Calculated properties

- thermal ALD cycle MoO2Br2 / purge / N2H4 / purge for Mo on Mo(111), doses: 10 Pa for 2 s then 100 Pa for 10 s, with 5 s purges: a mean-field microkinetic model on r²SCAN+rVV10//rev-vdW-DF2 (worse than guessing on published processes) (remark: this model missed its lab check; a real surface may go on oxidising; saturation is unsure, as dense layers rebuild the surface; no growth of Mo, with solid MoN favoured; that may be false, as this functional puts deposition too far uphill) net areal density of Mo atoms added per cycle at 100 °C 0.00 atoms/nm², net areal density of Mo atoms added per cycle at 200 °C 0.00 atoms/nm²